Computed values

When Co12NiPd3 (P-6m2, no. 187) is calculated with EAM (force field), the B0 is 178 GPa.